Simulation summary

## Sr2Pt2Cd [Immm, no. 71], r2SCAN structure, axes a < b < c
r2SCAN results
v_F (Fermi-surface average): 7.19 ×10⁵ m/s

## Hf–O bond-breaking reaction of the HfO2 model cluster Hf(OH)3-OHf(OH)3 with AcOH in water, 3 further explicit waters, etchant at 1 mol/L, a path on which the metal first binds the new group
r²SCAN-D4/SMD//B3LYP-D4 results
remark: this method missed its lab check; the metal has fewer neighbors than in many solids, so may react far more easily than its film; the metal may hold too few waters; ωB97M-V's barriers on metals are below measured ones; forms with a further bridge, which can be much lower, were left out
maximum Gibbs energy rise from the reactants or any minimum to a later transition state at 25 °C: 47.0 kJ/mol
log10(k_Eyring/s⁻¹) per bond at 25 °C with 1 mol/L etchant: 4.6